Q: What does r2SCAN0 give for trigonal ScCu₂InO₄ (space group P3̄m1)?
A: The theoretical minimum direct band gap is 4.170 eV.